First-principles data

- wurtzite AlN (space group P63mc), C on N's site next to Li on Al's site, charge 0, spin 1/2, about Cs symmetry, nucleus: N with 4 Al at 1.88 to 1.92 Å, 3.3 Å from the atom with the most spin, mean of 2 alike: HSE06 (remark: this charge is never the stable one) isotropic part of the nitrogen-14 hyperfine tensor 4.26 MHz, dipolar hyperfine coupling T of ¹⁴N (A∥ = A_iso + 2T) 1.84 MHz, integrated spin magnetization in the atom's Voronoi volume 0.032 electrons, l = 0 projected spin population in the atom's PAW sphere 0.002 electrons, atomic p spin population ρp (PAW sphere) 0.023 electrons
- h-BN (space group P63/mmc), Be on B's site, at the measured lattice, charge 0, spin 1/2, about C2v symmetry, nucleus: N with 3 B at 1.44 to 1.45 Å, 2.45 Å from the atom with the most spin, mean of 2 alike: DD-PBE0 on HSE06 geometries isotropic part of the nitrogen-14 hyperfine tensor 1.90 MHz, dipolar hyperfine coupling T of ¹⁴N (A∥ = A_iso + 2T) 2.57 MHz, e²Qq/h (¹⁴N) -0.45 MHz, integrated spin magnetization in the atom's Voronoi volume 0.049 electrons